1. a bilayer of HfSSe (S-Hf-Se from the bottom) on HfS2 with its upper layer shifted 1/6 of the cell's long diagonal from AbC CaB stacking, sites lettered from the bottom, anions in capitals, strained to a common lattice, AbC AbC is at 1/3: r²SCAN+rVV10 (remark: not checked against measurements) energy relative to AbC AbC stacking 46.83 meV per unit cell, interlayer spacing between the facing atomic planes 3.357 Å, electrostatic potential step (vacuum above minus below) -34.7 mV
2. bilayer ZnBr2 on SnS2 (CdI2-type, parallel, AbC BcA), sites lettered from the bottom, anions in capitals, strained to a common lattice: HSE06-D3(BJ) on r²SCAN+rVV10 geometries (remark: not checked against measurements; sensitive to the layer spacing, which this method didn't relax) energy relative to AbC AbC stacking 5.73 meV per unit cell
3. ZrSSe/HfSe2 heterobilayer (ZrSSe on top, S-Zr-Se from the bottom) with the top layer slid 5/12 of the long cell diagonal from AbC CaB stacking, sites lettered from the bottom, anions in capitals, strained to a common lattice, AbC AbC is at 1/3: r²SCAN+rVV10 (remark: not checked against measurements) energy relative to AbC AbC stacking 11.66 meV per unit cell, interlayer spacing between the facing atomic planes 3.133 Å, electrostatic potential step (vacuum above minus below) -85.2 mV
4. parallel bilayer of CdI2-type ZnCl2 on PtS2 with its upper layer shifted 1/6 of the cell's long diagonal from AbC CaB stacking, sites lettered from the bottom, anions in capitals, strained to a common lattice, AbC AbC is at 1/3: r²SCAN+rVV10 (remark: not checked against measurements) energy relative to AbC AbC stacking 36.72 meV per unit cell, interlayer spacing between the facing atomic planes 3.457 Å, electrostatic potential step (vacuum above minus below) 97.8 mV